Simulation summary

V3Mo5N8 (P-3m1), As substituting for N (next to 3 Mo and 3 V), 1 in 16 | vdW-DF-cx | electronic density of states near the Fermi level (within about 0.4 eV) 0.478 states/eV per atom
γ-Ti3O5 (C2/c), Cu substituting for Ti (site 2 of 2), 1 in 12 | DFT (r2SCAN) | electronic density of states near the Fermi level (within about 0.4 eV) 0.582 states/eV per atom
Sc2AlN (P63/mmc), C on the N site (C_N), 12.5% C | hybrid DFT (HSE06) | electronic density of states near the Fermi level (within about 0.4 eV) 0.406 states/eV per atom
Pt8Cu (I4/mmm) | HISS | electronic density of states near the Fermi level (within about 0.4 eV) 0.639 states/eV per atom
TaWS4 (R3m), neutral Ta vacancy (V_Ta), 24-atom cell | HSE06+D3(BJ) | electronic density of states near the Fermi level (within about 0.4 eV) 0.225 states/eV per atom
BaPd2Al3 (Cmcm) | DFT (PBEsol) | electronic density of states near the Fermi level (within about 0.4 eV) 0.445 states/eV per atom
Rh2Pd13 (P-1), Cu on the Rh site (Cu_Rh), 1 in 4 | DFT (PBEsol) | electronic density of states near the Fermi level (within about 0.4 eV) 1.645 states/eV per atom
La2CuZn4Al3 (P-4m2) | DFT (PBEsol) | electronic density of states near the Fermi level (within about 0.4 eV) 0.495 states/eV per atom | Hill shear modulus 41.59 GPa | E_VRH 106.6 GPa | C11 142.0 GPa | C12 34.41 GPa | C13 65.11 GPa
ScHf2Ga9 (P4/mmm), neutral Sc vacancy (V_Sc), 48-atom cell | r2SCAN+D3(BJ)-ATM | electronic density of states near the Fermi level (within about 0.4 eV) 0.325 states/eV per atom
Mn3Co4Pt (P-4m2) | TM (remark: doubtful) | electronic density of states near the Fermi level (within about 0.4 eV) 1.057 states/eV per atom | spin polarisation in the vicinity of the Fermi level 11.65 % | maximum spin magnetic moment on a single atom 3.466 Bohr magnetons
Ta2Nb3CN4 (P-6m2), Zr on the Nb site (Zr_Nb) (site 2 of 2), 1 in 12 | DFT (PBEsol) | electronic density of states near the Fermi level (within about 0.4 eV) 0.361 states/eV per atom
V6AlSn (Pm-3) | DFT (PBEsol) | electronic density of states near the Fermi level (within about 0.4 eV) 1.380 states/eV per atom | spin polarisation in the vicinity of the Fermi level -6.35 % | maximum spin magnetic moment on a single atom 0.155 Bohr magnetons | mixing enthalpy with respect to Pm-3n V3Sn and Pm-3n V3Al 4.855 meV per atom
Ca2Mg5As3N2 (I4/mmm), Si substituting for As (12-fold site), 1 in 12 | DFT (PBEsol) | electronic density of states near the Fermi level (within about 0.4 eV) 0.417 states/eV per atom
Pd2PtCu2 (Pm) | DFT (LDA) | electronic density of states near the Fermi level (within about 0.4 eV) 0.869 states/eV per atom
GaB2As2Sb (Cm) | HSE12s | electronic density of states near the Fermi level (within about 0.4 eV) 0.049 states/eV per atom
Sc2HfGa5 (I4mm), neutral Ga-on-Hf antisite, 64-atom cell | DFT (PBEsol) | electronic density of states near the Fermi level (within about 0.4 eV) 0.475 states/eV per atom